DFT results

| Formula | Functional | Remark | Result |
|---|---|---|---|
| a single Rh adatom on Ti(0001) | DFT-PBEsol | the program warned about an electronic state | distance to the nearest Ti atom (at the easiest hop's saddle) 2.29 Å; height above the clean surface's outermost atom (at the easiest hop's saddle) 1.65 Å; magnitude of its Hirshfeld spin moment (at the easiest hop's saddle) 0.00 μB |
| a single C adatom on bare TiN(111), ending in Ti | rev-vdW-DF2 | the program warned about an electronic state | distance to the nearest Ti atom (at the easiest hop's saddle) 1.93 Å; height above the clean surface's outermost atom (at the easiest hop's saddle) 1.28 Å; Bader charge (at the easiest hop's saddle) -1.39 e; magnitude of its Hirshfeld spin moment (at the easiest hop's saddle) 0.01 μB |